{"compound": "nitrogen incorporated in place of oxygen in an amorphous InGaZnO4 network quenched at 3 kelvin per picosecond", "system": "in place of an O atom that had two Ga neighbors at 1.84 and 1.86 Å and one In neighbor at 2.20 Å", "method": "hybrid DFT (HSE06)", "remark": "a learned potential made the glass; not checked against measurements, and a related check on crystals missed; a single hole may be bound too weakly; one site in one model; includes a lasting rearrangement of the glass", "effective correlation energy U [eV]": 0.00}
{"compound": "an O vacancy near the interface of HfO2/SiO2 on Si(001)", "system": "2.6 Å into the amorphous SiO2 from interface 3, the second interface of SiO2 with HfO2, at a site bonded to 1 Hf + 1 Si", "method": "HISS", "remark": "one site in one model; the same calculation in HSE06 missed its lab check", "U_eff = E(q+1) + E(q−1) − 2E(q) at q = +1 [eV]": 0.08}
{"compound": "oxygen interstitial defect in a-In-Ga-O, In/Ga = 1/5", "system": "site whose q = 0 relaxed structure is a peroxide, cation distances 1.95 Å (Ga) and 1.98 Å (Ga) for one O, 1.92 Å (Ga) and 2.58 Å (In) for the other", "method": "hybrid DFT (HSE06)", "remark": "a learned potential made the glass; not checked against measurements, and a related check on crystals missed; a single hole may be bound too weakly; one site in one model", "effective correlation energy U [eV]": -0.36}
{"compound": "interstitial O2 in a-In2O3", "system": "averaged over sites neighbouring voids", "method": "HISS", "remark": "a learned potential made the glass; not checked against measurements, and a related check on crystals missed", "effective correlation energy U [eV]": 0.31}
{"compound": "interstitial O in amorphous In-Ga-Zn-O with an In:Ga:Zn atomic ratio of 1:4:1", "system": "at a site where it rests at charge 0 as a peroxide ion, with O bonded to Ga at 2.06 Å, In at 2.26 Å, Zn at 2.29 Å, and O bonded to Ga at 1.97 Å, In at 2.17 Å", "method": "HSE06 (relaxed in HSE06)", "remark": "a learned potential made the glass; not checked against measurements, and a related check on crystals missed; one site in one model", "effective correlation energy U [eV]": -1.30}
{"compound": "missing O atom near the interface of SiO2 with 4H-SiC(11-20)", "system": "2.0 Å from interface 1 in a-SiO2, coordinated by 2 Si", "method": "DFT (r2SCAN)", "remark": "one site in one model; the same calculation in HSE06 missed its lab check", "U_eff = E(q+1) + E(q−1) − 2E(q) at q = +1 [eV]": 0.10}
{"compound": "interstitial O in amorphous In-Ga-Zn-O with an In:Ga:Zn atomic ratio of 1:1:4", "system": "site hosting a peroxo group at defect charge 0, one O having Zn and In neighbors at 2.00 and 2.23 Å respectively, its partner two Zn at 1.97 and 1.98 Å", "method": "hybrid DFT (HSE06)", "remark": "a learned potential made the glass; not checked against measurements, and a related check on crystals missed; a single hole may be bound too weakly; one site in one model; includes a lasting rearrangement of the glass; a lower form of another sort isn't counted", "effective correlation energy U [eV]": -0.63}
{"compound": "amorphous In-Ga-O (In:Ga = 2:1) containing one interstitial O2 molecule", "system": "at a site beside a void where it rests at charge 0 as a triplet O2 molecule, with O bonded to Ga at 2.33 Å, and O bonded to In at 2.41 Å", "method": "DFT (r2SCAN)", "remark": "a learned potential made the glass; not checked against measurements, and a related check on crystals missed; one site in one model; includes a lasting rearrangement of the glass", "effective correlation energy U [eV]": 0.56}
{"compound": "interstitial oxygen near the interface between amorphous SiO2 and the underlying amorphous InGaZnO4", "system": "3.2 Å into the amorphous InGaZnO4 from interface 2, bonded to 2 In + 1 O at charge +1, bonded to 3 In + 1 Zn at charge -2", "method": "DFT (r2SCAN)", "remark": "one site in one model; includes a wider rearrangement of the stack; the same calculation in HSE06 missed its lab check", "U_eff = E(q+1) + E(q−1) − 2E(q) at q = 0 [eV]": 1.35, "U_eff = E(q+1) + E(q−1) − 2E(q) at q = -1 [eV]": -1.14}
{"compound": "SiO2/Si(110) interface with a nearby oxygen vacancy", "system": "0.2 Å from interface 1 in a-SiO2, coordinated by 2 Si", "method": "HISS", "remark": "one site in one model; not converged with the cell's size; the same calculation in HSE06 missed its lab check", "U_eff = E(q+1) + E(q−1) − 2E(q) at q = +1 [eV]": -1.40}
{"compound": "interstitial hydrogen near the interface between amorphous Al2O3 and the underlying amorphous InGaZn4O7", "system": "site in a-InGaZn4O7 at 3.9 Å from interface no. 2, bound to 1 O in the +1 state and to 1 In plus 1 Zn in the -1 state", "method": "TASK", "remark": "one site in one model; includes a wider rearrangement of the stack; its depth differs with its charge; the same calculation in HSE06 missed its lab check", "U_eff = E(q+1) + E(q−1) − 2E(q) at q = 0 [eV]": -3.21}
{"compound": "molecular O2 trapped interstitially in an amorphous In/Ga/Zn oxide, In:Ga:Zn = 2:1:2", "system": "next to a void, where at charge 0 it settles as molecular O2 in the triplet state, both O atoms lacking bonds to metal cations", "method": "DD-PBE0", "remark": "a learned potential made the glass; not checked against measurements, and a related check on crystals missed; one site in one model", "effective correlation energy U [eV]": 0.46}
{"compound": "molecular O2 trapped interstitially in an amorphous In/Ga/Zn oxide, In:Ga:Zn = 4:1:1", "system": "void-edge site that at charge 0 holds triplet O2 bound end-on to Zn, O–Zn = 2.33 Å, distal O not bonded to a metal", "method": "DFT (r2SCAN)", "remark": "a learned potential made the glass; not checked against measurements, and a related check on crystals missed; one site in one model", "effective correlation energy U [eV]": -0.13}
{"compound": "Ga vacancy near the interface of Al2O3 on GaN(0001)", "system": "6.1 Å deep in GaN from interface 1, the Ga-polar (0001) face of GaN in contact with Al2O3, 4-fold N coordinated", "method": "DFT (r2SCAN)", "remark": "one site in one model; the defect moves or rebonds away from this site; a broken-symmetry spin state; the same calculation in HSE06 missed its lab check", "U_eff = E(q+1) + E(q−1) − 2E(q) at q = +2 [eV]": -0.41, "U_eff = E(q+1) + E(q−1) − 2E(q) at q = +1 [eV]": 0.10}
{"compound": "oxygen interstitial defect in a-In-Ga-O, In/Ga = 1/2", "system": "site forming a peroxide in charge state 0, one O bonded to Ga (1.95 Å) and In (2.18 Å), the other to two In (2.14 and 2.15 Å)", "method": "hybrid DFT (HSE06)", "remark": "a learned potential made the glass; not checked against measurements, and a related check on crystals missed; a single hole may be bound too weakly; one site in one model; includes a lasting rearrangement of the glass", "effective correlation energy U [eV]": -1.34}
{"compound": "nitrogen incorporated in place of oxygen in an amorphous oxide of In, Ga and Zn in the atomic ratio 5:1:6", "system": "O site, d(O–Zn) = 1.94, 1.97, 2.03 Å and d(O–In) = 2.10 Å in the defect-free cell", "method": "DD-PBE0", "remark": "a learned potential made the glass; not checked against measurements, and a related check on crystals missed; a single hole may be bound too weakly; one site in one model", "effective correlation energy U [eV]": -0.03}
{"compound": "oxygen interstitial defect in a-Ga-Zn-O, Ga/Zn = 2/1", "system": "site with a peroxide configuration at q = 0, one O bonded to two Ga (1.85, 1.97 Å), the other to Zn (2.03 Å) and Ga (2.13 Å)", "method": "DFT (r2SCAN)", "remark": "a learned potential made the glass; not checked against measurements, and a related check on crystals missed; a single hole may be bound too weakly; one site in one model", "effective correlation energy U [eV]": -0.75}
{"compound": "an interstitial O2 molecule in amorphous In-Zn oxide (In:Zn = 5:1)", "system": "at a site beside a void where it rests at charge 0 as a triplet O2 molecule, with O bonded to In at 2.65 Å, and O bonded to In at 2.54 Å", "method": "DFT (r2SCAN)", "remark": "a learned potential made the glass; not checked against measurements, and a related check on crystals missed; one site in one model", "effective correlation energy U [eV]": 0.94}
{"compound": "N dangling bond (backed by two Si and one Ga) near the interface of Si3N4 on the polar faces of GaN", "system": "depth 1.1 Å in a-Si3N4 from interface 1 with the Ga face (0001) of GaN", "method": "TASK", "remark": "one site in one model; the same calculation in HSE06 missed its lab check", "U_eff = E(q+1) + E(q−1) − 2E(q) at q = 0 [eV]": 0.63}
{"compound": "H interstitial near the o-Hf0.5Zr0.5O2(100)/a-SiO2 interface", "system": "site in a-SiO2 at 2.8 Å from interface no. 2, bound to 1 O in the +1 state and to 1 Si plus 1 Zr in the -1 state", "method": "hybrid DFT (HSE06)", "remark": "one site in one model; its depth differs with its charge; this method missed its lab check", "U_eff = E(q+1) + E(q−1) − 2E(q) at q = 0 [eV]": -2.74}
{"compound": "H interstitial near the Al2O3/4H-SiC(0001) interface", "system": "4.8 Å into the 4H-SiC from interface 2, the C face, (000-1), of 4H-SiC against Al2O3, bonded to 1 C + 1 Si at charge +1, bonded to 3 Si at charge -1", "method": "DFT (r2SCAN)", "remark": "one site in one model; the same calculation in HSE06 missed its lab check", "U_eff = E(q+1) + E(q−1) − 2E(q) at q = 0 [eV]": -1.11}
{"compound": "nitrogen incorporated in place of oxygen in an amorphous oxide of In, Ga and Zn in the atomic ratio 1:2:1", "system": "O site originally coordinated by Ga (1.84 Å), Zn (1.92 Å) and In (2.10 Å)", "method": "hybrid DFT (HSE06)", "remark": "a learned potential made the glass; not checked against measurements, and a related check on crystals missed; a single hole may be bound too weakly; one site in one model; includes a lasting rearrangement of the glass", "effective correlation energy U [eV]": 1.08}
{"compound": "N on O's site in amorphous In-Ga-Zn oxide (In:Ga:Zn = 2:2:1)", "system": "at an O site originally bonded to Ga at 1.89 Å, In at 2.08 Å, In at 2.09 Å", "method": "DD-PBE0", "remark": "a learned potential made the glass; not checked against measurements, and a related check on crystals missed; a single hole may be bound too weakly; one site in one model", "effective correlation energy U [eV]": -1.09}
{"compound": "interstitial H atom near the interface of a GeO2 layer on Ge(001)", "system": "0.8 Å deep in the amorphous GeO2 measured from interface #1, number of O bonds 1 for charge +1 e and 1 for charge -1 e", "method": "hybrid DFT (HSE06)", "remark": "one site in one model; includes a wider rearrangement of the stack; the H stays a proton, with its electrons on the stack's own atoms; this method missed its lab check", "U_eff = E(q+1) + E(q−1) − 2E(q) at q = 0 [eV]": -0.48}